Relaxed structures from a DFT study of these cases:
- an N dangling bond (backed by two Si) with S in place of the N near the interface of Si2N2O on Si(001)
- an N dangling bond (backed by two Si) near the interface of Si2N2O on Si(001)

They can include metastable forms and reference structures, such as a clean host or a free molecule. Learned potentials proposed many of the starting structures, and made any amorphous part.

A periodic cell (H7N49O25SSi161), relaxed in HSE06:
243
Lattice="11.5491 0 0 0 11.5491 0 -0.0578 0.2343 28.0609" pbc="T T T"
O 7.347 7.513 0.11
N 11.323 0.224 0.162
N 3.501 3.325 0.375
Si 9.501 3.91 0.731
Si 6.542 11.499 0.676
Si 1.374 0.33 0.892
Si 5.095 3.693 0.945
Si 5.877 7.644 0.861
Si 1.354 7.764 0.917
Si 9.701 0.1 0.976
Si 10.471 7.807 1.017
Si 2.076 4.018 1.147
Si 1.889 9.807 2.043
Si 5.818 1.809 2.125
Si 9.623 5.866 2.094
Si 5.956 9.654 2.099
Si 5.582 5.717 2.187
Si 9.53 2.058 2.253
Si 9.754 9.683 2.259
Si 1.67 2.081 2.414
Si 1.92 5.978 2.37
Si 7.641 5.814 3.448
Si 3.893 9.761 3.378
Si 3.805 1.912 3.488
Si 7.631 1.989 3.599
Si 11.475 5.772 3.604
Si 7.781 9.62 3.57
Si 0.09 9.748 3.621
Si 11.361 2.039 3.747
Si 3.826 5.931 3.693
Si 3.827 0.044 4.889
Si 3.835 3.88 4.865
Si 7.675 3.939 4.898
Si 7.683 7.703 4.91
Si 11.534 7.764 4.917
Si 3.866 7.9 4.914
Si 7.7 11.579 4.912
Si 11.514 0.074 5.017
Si 11.479 3.944 5.053
Si 5.746 3.935 6.246
Si 1.928 0.07 6.299
Si 5.759 0.06 6.255
Si 1.933 3.892 6.27
Si 9.544 3.936 6.338
Si 9.604 7.747 6.295
Si 1.925 7.785 6.27
Si 5.771 7.801 6.295
Si 9.579 11.592 6.335
Si 5.766 2.009 7.605
Si 1.944 5.825 7.609
Si 5.74 5.84 7.632
Si 1.928 1.996 7.652
Si 9.583 1.994 7.664
Si 9.59 5.839 7.689
Si 1.903 9.695 7.655
Si 5.769 9.72 7.658
Si 9.579 9.671 7.682
Si -0.016 1.998 8.992
Si 3.856 2.022 8.99
Si 7.66 2.004 9.012
Si 0.015 5.797 8.977
Si 3.829 5.816 9.009
Si 7.653 5.831 9.025
Si -0.017 9.685 9.015
Si 3.838 9.71 9.012
Si 7.662 9.716 9.051
Si 0.01 7.718 10.317
Si 3.835 7.752 10.325
Si -0.013 0.089 10.354
Si 3.854 0.12 10.354
Si 7.667 0.114 10.402
Si -0.001 3.896 10.393
Si 3.826 3.904 10.412
Si 7.667 3.9 10.41
Si 7.65 7.76 10.357
Si 9.62 7.722 11.632
Si 9.621 0.1 11.72
Si 1.927 0.155 11.697
Si 5.728 7.722 11.707
Si 1.926 7.755 11.682
Si 5.739 0.121 11.77
Si 1.901 3.895 11.805
Si 5.741 3.88 11.789
Si 9.618 3.89 11.76
Si 1.922 9.74 12.934
Si 9.634 9.65 12.941
Si 5.709 9.671 12.988
Si 5.756 5.814 13.114
Si 1.927 5.871 13.103
Si 9.582 5.856 13.058
Si 1.909 1.979 13.23
Si 5.731 2.005 13.248
Si 9.664 1.974 13.169
Si 7.683 9.529 14.209
Si 3.78 9.691 14.33
Si 0.018 9.829 14.257
Si 11.503 5.997 14.384
Si 7.742 1.936 14.523
Si 3.854 5.792 14.498
Si 7.685 5.776 14.472
Si -0.003 2.017 14.653
Si 3.794 1.968 14.691
Si 7.658 11.36 15.589
Si 3.773 7.795 15.705
Si -0.015 8.015 15.656
Si 0.061 4.156 15.796
Si 7.604 7.742 15.75
Si 7.826 3.887 15.902
Si 3.802 11.428 15.905
Si 11.454 11.49 15.923
Si 3.813 3.982 16.06
Si 9.566 8.236 16.916
Si 5.847 10.666 16.894
Si 1.858 7.863 17.076
Si 5.633 8.152 17.065
Si 9.381 11.139 17.144
Si 5.886 3.637 17.216
Si 9.81 4.374 17.246
Si 1.821 4.631 17.318
Si 1.834 11.097 17.257
O 9.292 1.013 17.994
N 1.697 6.293 18.018
N 1.916 9.44 17.979
N 9.125 9.61 18.043
N 6.085 2.164 18.244
H 10.094 3.352 18.273
Si 9.982 6.522 18.358
O 5.239 7.24 18.42
O 1.49 3.494 18.474
N 1.93 0.651 18.603
N 6.22 4.645 18.619
Si 6.156 0.478 18.72
S 8.038 6.863 19.065
Si 1.718 2.203 19.416
Si 5.449 5.953 19.427
Si 8.842 1.466 19.473
Si 6.612 3.238 19.498
Si 8.296 8.936 19.477
N 11.078 7.06 19.619
N 4.854 11.22 19.605
Si 3.311 0.344 19.709
Si 1.164 6.553 19.685
Si 1.678 9.451 19.685
N 7.501 0.476 19.865
N 8.223 3.02 19.947
O 6.811 9.437 19.947
N 3.353 2.046 19.966
N 4.052 5.099 19.974
O 0.104 9.654 20.035
N 2.136 7.908 20.338
O 10.115 1.181 20.432
N 2.533 10.627 20.613
Si 4.096 3.407 20.656
Si 10.861 8.401 20.703
O 5.686 3.097 20.838
N 1.339 5.317 20.8
Si 5.501 10.042 20.772
N 0.798 2.495 20.929
O 6.098 6.44 20.879
N 9.246 8.816 20.909
Si 2.998 5.462 21.26
N 4.724 8.635 21.469
Si 7.495 0.348 21.584
Si 10.834 2.076 21.581
Si 8.425 3.274 21.661
O 10.034 3.503 21.766
Si 1.336 3.897 21.793
Si 3.083 8.139 21.813
N 3.052 3.868 21.891
N 6.026 11.167 21.996
H 7.678 4.44 22.113
Si 5.878 7.459 22.126
O -0.045 8.16 22.176
Si 2.418 10.779 22.287
N 8.708 10.98 22.33
N 8.044 1.776 22.471
N 3.08 6.586 22.515
Si 8.684 9.295 22.463
N 7.175 8.468 22.727
O 1.078 11.447 22.833
O 3.613 11.711 22.754
N 2.555 9.253 22.987
Si 5.132 0.335 23.238
N 10.748 1.43 23.201
Si 9.137 0.723 23.396
N 5.161 2.043 23.403
H 6.032 2.551 23.404
N 0.792 4.258 23.439
N 5.374 6.422 23.514
H 6.819 8.792 23.625
Si 11.084 8.063 23.74
Si 0.808 1.101 23.883
O 7.935 6.062 23.893
N 9.731 9.131 23.897
N 2.191 2.141 23.968
Si 3.772 5.986 24.007
N 10.516 6.494 23.956
Si 3.861 2.618 24.31
Si 11.303 5.096 24.427
N 3.483 4.328 24.452
Si 6.52 5.986 24.647
Si 2.162 9.352 24.644
Si 1.879 3.695 24.684
Si 9.198 5.942 24.847
N 0.857 8.203 24.844
N 5.41 11.363 24.831
H 1.722 10.683 24.94
N 8.527 11.58 24.897
N 9.864 4.355 25.034
H 5.188 10.427 25.14
O 6.54 4.489 25.265
Si 9.209 10.045 25.265
O 0.554 0.724 25.442
N 3.191 6.801 25.415
O 3.419 9.31 25.743
O 6.439 7.131 25.804
N 0.682 5.512 25.866
Si 1.498 6.98 25.877
N 4.121 2.085 25.976
Si 5.416 0.989 26.075
N 6.864 1.963 26.148
O 8.094 9.197 26.101
N 9.789 1.743 26.331
N 1.631 3.236 26.348
O 8.913 6.69 26.263
O 10.413 10.496 26.268
Si 8.256 0.984 26.368
Si 10.972 0.481 26.537
Si 9.758 3.435 26.46
Si 6.877 3.625 26.619
Si 7.708 7.723 26.618
Si 3.525 7.96 26.657
Si 2.938 2.432 27.155
Si 0.797 4.414 27.263
N 8.372 3.881 27.384
N 1.965 7.673 27.395
O 5.445 11.682 27.47
O 5.791 4.217 27.614
N 10.788 3.986 27.705
O 4.69 8.033 27.738
H 10.012 8.181 27.666
O 2.402 1.013 27.796
N 8.139 0.292 28.004
